- Hf3SiC [Cmcm], neutral O interstitial, 30-atom cell: PBEsol density of states within about 0.4 eV of the Fermi level 0.478 states/eV per atom
- Mg4Pd2GaAl [P-6m2], Pt substituting for Pd (next to 3 Al and 8 Mg), 1 in 8: HSE03 (remark: doubtful) density of states within about 0.4 eV of the Fermi level 0.245 states/eV per atom
- Ta6WC7 [P-1]: r2SCAN+D3(BJ) density of states within about 0.4 eV of the Fermi level 0.329 states/eV per atom
- Ta2MoWSe8 [Pm]: BEEF-vdW density of states within about 0.4 eV of the Fermi level 0.377 states/eV per atom
- Co3Si [P63/mmc], Cr substituting for Co, 1 in 18: r2SCAN (remark: doubtful: the cells may be in different spin or electronic states, so their differences needn't come from the stated change) density of states within about 0.4 eV of the Fermi level 0.909 states/eV per atom
- PtZn3 [Pm-3m], neutral oxygen in an interstitial position, 32-atom supercell: HSE12s (remark: doubtful) density of states within about 0.4 eV of the Fermi level 0.202 states/eV per atom
- CaRu2P2 [I4/mmm]: TM density of states within about 0.4 eV of the Fermi level 0.307 states/eV per atom
- Nb2PtPd9 [P4/mmm], gold dopant on a palladium site (site 3 of 4), 1-in-18 replacement: MS0 density of states within about 0.4 eV of the Fermi level 0.529 states/eV per atom